First-principles data

1. AsNaS2 [P21/c]: r2SCAN+rVV10 main component Vzz of the arsenic EFG tensor -19.70 10²¹ V/m², asymmetry parameter of the electric field gradient at the arsenic site 0.53, ⁷⁵As NQR frequency 77.5 MHz, CQ(⁷⁵As) 148.2 MHz
2. AsPdS [P213]: r2SCAN+rVV10 main component Vzz of the arsenic EFG tensor 14.52 10²¹ V/m², asymmetry parameter of the electric field gradient at the arsenic site 0.00, ⁷⁵As NQR frequency 54.6 MHz, CQ(⁷⁵As) 109.2 MHz
3. AsRhS [Pca21]: r2SCAN+rVV10 main component Vzz of the arsenic EFG tensor 24.53 10²¹ V/m², asymmetry parameter of the electric field gradient at the arsenic site 0.04, ⁷⁵As NQR frequency 92.27 MHz, CQ(⁷⁵As) 184.48 MHz
4. Rb2ScAlAs4 [P42/m]: r2SCAN+rVV10 main component Vzz of the arsenic EFG tensor 30.00 10²¹ V/m², asymmetry parameter of the electric field gradient at the arsenic site 0.59, ⁷⁵As NQR frequency 119.16 MHz, CQ(⁷⁵As) 225.59 MHz
5. As2GeRb2 [Ibam], element: As: DFT (PBE) main component Vzz of the arsenic EFG tensor -22.06 10²¹ V/m², asymmetry parameter of the electric field gradient at the arsenic site 0.74, CQ(⁷⁵As) 165.9 MHz, ⁷⁵As NQR frequency 90.22 MHz
6. RhAs3 [Im-3]: r2SCAN+rVV10 main component Vzz of the arsenic EFG tensor -14.09 10²¹ V/m², asymmetry parameter of the electric field gradient at the arsenic site 0.65, ⁷⁵As NQR frequency 56.57 MHz, CQ(⁷⁵As) 105.98 MHz
7. As2K2Pt [Cmcm]: r2SCAN+rVV10 main component Vzz of the arsenic EFG tensor 16.75 10²¹ V/m², asymmetry parameter of the electric field gradient at the arsenic site 0.67, ⁷⁵As NQR frequency 67.57 MHz, CQ(⁷⁵As) 125.98 MHz
8. As2Cs2Sb [C2/m]: r2SCAN+rVV10 main component Vzz of the arsenic EFG tensor -29.63 10²¹ V/m², asymmetry parameter of the electric field gradient at the arsenic site 0.45, ⁷⁵As NQR frequency 115.15 MHz, CQ(⁷⁵As) 222.83 MHz
9. AsO2Rb [Pbcm]: r2SCAN+rVV10 main component Vzz of the arsenic EFG tensor -31.97 10²¹ V/m², asymmetry parameter of the electric field gradient at the arsenic site 0.28, ⁷⁵As NQR frequency 121.7 MHz, CQ(⁷⁵As) 240.4 MHz